DFT results

## bare molybdenum(110), MoO2Cl2 adsorbed on a full inhibitor layer of trimethoxy(propyl)silane (bound by Si(nPr)(OMe)3 → SiC5H13O2* + CH2O* + ½ H2; 2.0 per nm²), 1.54 nm² surface unit cell
transition-state theory on rev-vdW-DF2//r2SCAN+rVV10 results
remark: not checked against measurements; it binds more strongly between the inhibitors; the adsorbed precursor is ionized, so this holds only at about one per cell; with estimated vibrations
Arrhenius activation energy of molecular desorption (400 °C): 0.79 eV
log10 of the rate constant of molecular desorption in s⁻¹ (250 °C): 8.8
log10 of the rate constant of molecular desorption in s⁻¹ (400 °C): 10.5
log10 of the rate constant of molecular desorption in s⁻¹ (550 °C): 11.6

## gas-phase reaction Ti(NMe2)3(OtBu) → Ti(NMe2)2(OtBu) + NMe2
a collision-limit estimate on r2SCAN-D4//PBE0-D3(BJ) results
remark: not checked against measurements
log10 of an upper bound on the high-pressure rate constant in s⁻¹ (200 °C): -14.9
log10 of an upper bound on the high-pressure rate constant in s⁻¹ (300 °C): -8.8
log10 of an upper bound on the high-pressure rate constant in s⁻¹ (400 °C): -4.5